Computed values

A Ge atom (in Cl3Ge; bonded to 3 Cl, and to 3 O of the surface) of reacted GeCl4 (split into Cl3Ge (on Hf and O) and Cl (on Hf)) on hydroxylated (-111) face of monoclinic-phase HfO<sub>2</sub> bearing 2.3 terminal and 2.3 bridging OH groups per square nanometer (surface coverage 0.76 nm⁻²) was studied in r2SCAN ΔSCF on r2SCAN+rVV10 geometries (remark: not checked against measurements; a 3p hole stands in for the 3d one; other products may be lower), where its XPS chemical shift of Ge 3d5/2 vs. Ge bonded to 4 Cl in GeCl<sub>4</sub>(g) equals -2.61 eV, its initial-state component of the Ge 3d5/2 binding energy shift with respect to Ge coordinated by 4 Cl atoms in gaseous GeCl<sub>4</sub> equals -1.18 eV and its final-state effect on the Ge 3d5/2 core-electron binding energy shift from Ge bonded to 4 Cl in gaseous GeCl<sub>4</sub> equals -1.43 eV.

A Zn atom (bonded to 4 O at 1.93 to 2.08 Å) in amorphous Ga-Zn-O with Ga:Zn = 1:5 (non-defective cell, melt-quench realization 7) was studied in r²SCAN (remark: such values missed their lab check; a learned potential made the glass), where its electric quadrupole interaction constant C_Q(⁶⁷Zn) equals 28.5 MHz and its quadrupolar asymmetry parameter η<sub>Q</sub> equals 0.48.

Within r²SCAN, an O atom (bonded to 2 In and 1 Zn; 3.42 Å from the defect) at interstitial H (charge -1; as H on metal; nearest metals Zn at 1.7 Å, In at 2.0 Å, In at 2.8 Å, Zn at 3.1 Å and Ga at 3.4 Å) in amorphous In-Ga-Zn oxide (In:Ga:Zn = 1:1:2) (remark: such values missed their lab check; a learned potential made the glass; usually not the lowest form at this charge) is found to have a ¹⁷O NMR quadrupolar coupling parameter C_Q of -2.32 MHz and a quadrupolar asymmetry parameter η<sub>Q</sub> of 0.79.

Within r²SCAN, an O atom (bonded to 2 In and 2 Zn; 3.92 Å from the defect) at an O vacancy (charge +2; the missing O was bonded to 4 In; nearest metals In at 1.8 Å, In at 2.4 Å, In at 2.9 Å, In at 3.0 Å and Zn at 3.2 Å) in amorphous In-Zn-O with In:Zn = 5:1 (remark: such values missed their lab check; a learned potential made the glass) is found to have a ¹⁷O NMR quadrupolar coupling parameter C_Q of 2.67 MHz and a quadrupolar asymmetry parameter η<sub>Q</sub> of 0.58.